Simulation summary

Cs2SnSb2S6 in P-3 | r2SCAN+rVV10 | band centre from the valence band top (filled shells, Sb 5s) -8.20 eV | electrons per atom (filled shells, Sb 5p) 2.6 | electrons per atom (filled shells, S 3p) 4.7 | band centre from the valence band top (filled shells, S 3p) -1.92 eV
Sr5In2As6 in Pbam | r2SCAN+rVV10 | band centre from the valence band top (filled shells, As 4p) -2.03 eV
yellow-phase CsPbI3 | r2SCAN+rVV10 | band centre from the valence band top (filled shells, I 5p) -1.31 eV
Cs2CdTiS4 in Fddd | r2SCAN+rVV10 | band centre from the valence band top (filled shells, S 3p) -1.57 eV
Cs2HgPuCl6 in Pmmn | r2SCAN+rVV10 | band centre from the valence band top (filled shells, Pu 5f) -1.63 eV | electrons per atom (filled shells, Cl 3p) 5.4 | band centre from the valence band top (filled shells, Cl 3p) -2.65 eV
Sr2PaScSb4 in P2/m | r2SCAN+rVV10 | band centre from the valence band top (filled shells, Sb 5s) -8.51 eV | electrons per atom (filled shells, Sb 5p) 4.1 | band centre from the valence band top (filled shells, Sb 5p) -1.67 eV
In2GeS in I-42d | r2SCAN+rVV10 | band centre from the valence band top (filled shells, Ge 4p) -1.89 eV | electrons per atom (filled shells, S 3p) 4.6 | band centre from the valence band top (filled shells, S 3p) -3.54 eV
CsCu3Sc2S5 in Cmcm | r²SCAN | band centre from the valence band top (filled shells, S 3p) -3.65 eV
Tl2VBr5 in Cmcm | r2SCAN+U+rVV10 | band centre from the valence band top (filled shells, Br 4p) -1.95 eV
Cs2Zn3SiAs4 in C222 | r2SCAN+rVV10 | band centre from the valence band top (filled shells, As 4s) -10.36 eV | electrons per atom (filled shells, As 4p) 4.3 | band centre from the valence band top (filled shells, As 4p) -2.48 eV
Bi2SeSI2 in Pm | r2SCAN+rVV10 | band centre from the valence band top (filled shells, S 3p) -2.04 eV | electrons per atom (filled shells, I 5p) 5.3 | band centre from the valence band top (filled shells, I 5p) -1.72 eV
Ba2LaZnSe5 in Cmc21 | r2SCAN+rVV10 | band centre from the valence band top (filled shells, Zn 3d) -6.51 eV | electrons per atom (filled shells, Se 4p) 5.0 | band centre from the valence band top (filled shells, Se 4p) -1.72 eV